Sr9As4S15 (R3m) was studied in r2SCAN+rVV10 and r2SCAN, where its largest longitudinal e equals 0.43 C/m², its largest longitudinal d equals 8.4 pC/N, its largest shear d equals 10.0 pC/N, its size of hydrostatic d equals 2.9 pC/N, its largest longitudinal g equals 90.9 mV m/N and its largest thickness coupling k2 equals 3.0 %.
Within r2SCAN+rVV10, CsLuS2 (R-3m) (at 600 K) is found to have a lattice thermal conductivity of 1.9 W/(m K), an isotopically pure lattice thermal conductivity of 1.9 W/(m K), a lattice thermal conductivity in 100 nm grains of 1.5 W/(m K), a lattice thermal diffusivity of 1.3 mm²/s, an isochoric heat capacity of 1.50 MJ/(m³ K) and a heat capacity weighted anharmonic linewidth percent of frequency of 3.9.
Within r2SCAN + SOC, electrons in rhombohedral K4Ru(NO2)6 (R-3, #148) (remark: The electrons are so heavy that they may hop rather than move in bands, which the calculation assumes) is found to have a Seebeck coefficient at 900 K (doping 1e+18 per cm³) of -830 μV/K, a Seebeck coefficient at 900 K (doping 1e+19 per cm³) of -632 μV/K, a Seebeck coefficient at 900 K (doping 1e+20 per cm³) of -433 μV/K and a Seebeck coefficient at 900 K (doping 1e+21 per cm³) of -231 μV/K.
orthorhombic Ba2MgZrSe5 (Cmc21, #36) was studied in r2SCAN+rVV10, where its isochoric specific heat at 298 K equals 0.274 J/(g K).
Within DFT-r2SCAN, ZnAl2Se4 (Fd-3m) is found to have a static dielectric constant of 12.0.
Electrons in monoclinic Ba6BiP3 (P21/m, #11) was studied in HSE06 + SOC, where its highest power factor over relaxation time (300 K) equals 6.6 ×10¹⁰ W/(m K² s), its highest power factor over relaxation time (600 K) equals 14 ×10¹⁰ W/(m K² s) and its highest power factor over relaxation time (900 K) equals 17 ×10¹⁰ W/(m K² s).
Within r2SCAN+U + SOC, electrons in La4NiO8 (Cmmm) (remark: The undoped crystal's own electrons and holes change the coefficient by 10 μV/K or more up to 10¹⁹ per cm³ at 900 K, and the second set's often at heavier doping and lower temperature too. Those values hang on the gap, and on giving electrons and holes the same relaxation time. HSE06 gives these bands a gap of 2.18 eV) is found to have a Seebeck coefficient at 600 K (doping 1e+18 per cm³) of -750 μV/K, a Seebeck coefficient at 600 K (doping 1e+19 per cm³) of -553 μV/K, a Seebeck coefficient at 600 K (doping 1e+20 per cm³) of -355 μV/K and a Seebeck coefficient at 600 K (doping 1e+21 per cm³) of -162 μV/K.
hexagonal Sr3(BO3)As (P63/mmc, #194) was studied in DFT-r2SCAN, where its formation energy equals -2.60 eV/atom.
tetragonal BPSe4 (I-4, #82) was studied in r2SCAN + SOC, where its undoped conductivity over relaxation time (a, 900 K) equals 0.00050 ×10¹⁸ per Ω m s and its undoped conductivity over relaxation time (c, 900 K) equals 0.00070 ×10¹⁸ per Ω m s.
Within r2SCAN+U, trigonal SrZnNiF6 (P-31c, #163) is found to have a mean phonon frequency (Sr) of 136 cm-1, a mean phonon frequency (Zn) of 193 cm-1, a mean phonon frequency (Ni) of 237 cm-1 and a mean phonon frequency (F) of 278 cm-1.
Within r2SCAN+rVV10, orthorhombic CaAl4Te7 (Pmn21, #31) is found to have a rms displacement along one axis at 0 K (Ca) of 0.064 Å, a rms displacement along one axis at 0 K (Al) of 0.055 Å and a rms displacement along one axis at 0 K (Te) of 0.043 Å.
Electrons in triclinic ZnGa2Te2S2 (P1, #1) was studied in HSE06 + SOC, where its Seebeck coefficient at 600 K (doping 1e+18 per cm³) equals -506 μV/K, its Seebeck coefficient at 600 K (doping 1e+19 per cm³) equals -317 μV/K, its Seebeck coefficient at 600 K (doping 1e+20 per cm³) equals -168 μV/K and its Seebeck coefficient at 600 K (doping 1e+21 per cm³) equals -73 μV/K.
CsCu3S2 (P-3m1) was studied in r2SCAN+rVV10, where its rms displacement along one axis at 298 K (Cs) equals 0.164 Å, its rms displacement along one axis at 298 K (Cu) equals 0.157 Å and its rms displacement along one axis at 298 K (S) equals 0.153 Å.
Within r2SCAN+U+rVV10, beta-TiBr3 (P63/mcm) is found to have a highest phonon frequency of 315 cm-1, a highest longitudinal phonon frequency at gamma of 312 cm-1, a mean phonon frequency of 137 cm-1, a Debye temperature of the mean phonon frequency of 262 K, a widest phonon gap of 0 cm-1 and a zero point energy of 25.4 meV/atom.
Holes in monoclinic RbH2PO4 (P21/m, #11) was studied in HSE06 + SOC (remark: The holes are so heavy that they may hop rather than move in bands, which the calculation assumes), where its Seebeck coefficient at 300 K (doping 1e+18 per cm³) equals 707 μV/K, its Seebeck coefficient at 300 K (doping 1e+19 per cm³) equals 508 μV/K, its Seebeck coefficient at 300 K (doping 1e+20 per cm³) equals 312 μV/K and its Seebeck coefficient at 300 K (doping 1e+21 per cm³) equals 128 μV/K.
Electrons in γ-PdCl2 (P21/c, #14) was studied in HSE06 + SOC, where its Seebeck coefficient at 300 K (doping 1e+18 per cm³) equals -524 μV/K, its Seebeck coefficient at 300 K (doping 1e+19 per cm³) equals -328 μV/K, its Seebeck coefficient at 300 K (doping 1e+20 per cm³) equals -150 μV/K and its Seebeck coefficient at 300 K (doping 1e+21 per cm³) equals -47 μV/K.
Electrons in rhombohedral ordered Ba3As0.5P1.5 (R3, #146) was studied in r2SCAN + SOC, where its highest power factor over relaxation time (300 K) equals 2.3 ×10¹⁰ W/(m K² s), its highest power factor over relaxation time (600 K) equals 6.0 ×10¹⁰ W/(m K² s) and its highest power factor over relaxation time (900 K) equals 11 ×10¹⁰ W/(m K² s).
Holes in Na2H4Te2O7 (P-1) was studied in r2SCAN + SOC, where its highest power factor over relaxation time (300 K) equals 9.4 ×10¹⁰ W/(m K² s), its highest power factor over relaxation time (600 K) equals 11 ×10¹⁰ W/(m K² s) and its highest power factor over relaxation time (900 K) equals 13 ×10¹⁰ W/(m K² s).
tetragonal CuCr2O4 (I41/amd, #141) was studied in r2SCAN+U, where its mean on site force constant (Cu) equals 108 N/m, its mean on site force constant (Cr) equals 373 N/m and its mean on site force constant (O) equals 228 N/m.
Holes in Mg5TeSe4 (I-4m2) was studied in r2SCAN + SOC, where its highest power factor over relaxation time (300 K) equals 23 ×10¹⁰ W/(m K² s), its highest power factor over relaxation time (600 K) equals 38 ×10¹⁰ W/(m K² s) and its highest power factor over relaxation time (900 K) equals 45 ×10¹⁰ W/(m K² s).
Within r2SCAN+U, monoclinic Fe2O(SO4)2 (C2/m, #12) is found to have a magnetic moment of 0.00 μB/atom.
orthorhombic Ca3GaP3 (Cmce, #64) (600 K) was studied in DFT-r2SCAN, where its lattice thermal conductivity (a) equals 1.5 W/(m K), its lattice thermal conductivity (b) equals 1.5 W/(m K) and its lattice thermal conductivity (c) equals 1.7 W/(m K).
D022 TaAl3 was studied in DFT-r2SCAN, where its mean phonon frequency (Ta) equals 148 cm-1 and its mean phonon frequency (Al) equals 291 cm-1.
Within r2SCAN+rVV10, monoclinic ordered SiTe0.5Se1.5 (Cm, #8) is found to have a calculated least direct gap with spin-orbit coupling of 1.65 eV.
Within r2SCAN + SOC, electrons in orthorhombic SrV2O6 (C222, #21) is found to have a highest power factor over relaxation time (300 K) of 9.9 ×10¹⁰ W/(m K² s), a highest power factor over relaxation time (600 K) of 16 ×10¹⁰ W/(m K² s) and a highest power factor over relaxation time (900 K) of 17 ×10¹⁰ W/(m K² s).
Within DFT-HSE06, tetragonal CsMn4Cl9 (I41/a, #88) is found to have an electronic permittivity of 3.07, a refractive index of 1.75, a birefringence of 0.006, a reflectance below the gap of 0.075 and an electronic polarisability of 33.7 Å³ per formula unit.
Within r2SCAN+rVV10 and r2SCAN, rhombohedral CaLaAsTe (R3m, #160) (remark: signs depend on the cell's orientation) is found to have a piezoelectric stress coefficient (e15) of -0.13 C/m², a piezoelectric stress coefficient (e22) of 0.10 C/m², a piezoelectric stress coefficient (e31) of -0.07 C/m² and a piezoelectric stress coefficient (e33) of 0.10 C/m².
wurtzite GaP (P63mc) was studied in DFT-r2SCAN, where its mean phonon frequency (Ga) equals 181 cm-1 and its mean phonon frequency (P) equals 321 cm-1.
Within DFT-r2SCAN, TbB3O6 (C2/c) (remark: without LO-TO splitting) is found to have a highest zone-center phonon of 1452 cm-1.
rhombohedral ordered In0.5Ga0.5F3 (R-3, #148) was studied in DFT-r2SCAN, where its mean phonon frequency (In) equals 184 cm-1, its mean phonon frequency (Ga) equals 261 cm-1 and its mean phonon frequency (F) equals 313 cm-1.
Within DFT-r2SCAN, rhombohedral AuOCl (R-3, #148) is found to have a mean phonon frequency (Au) of 145 cm-1, a mean phonon frequency (O) of 501 cm-1 and a mean phonon frequency (Cl) of 184 cm-1.
Within DFT-r2SCAN, the O 1s core level of mullite-type Bi2Fe4O9 (reference: IrO2, in space group 136) is found to have a binding energy from the valence band top of 528.62 eV, a binding energy shift of -1.38 eV, an initial state part of the shift of -2.22 eV and a screening part of the shift of 0.84 eV.